{"formula": "GdFeO3-type SrRuO3(010)/hexagonal WC(10-10) junction", "xc": "r2SCAN+rVV10", "work of separation [J/m²]": 2.83, "shortest distance across [Å]": 1.97, "contact potential [eV]": -0.508}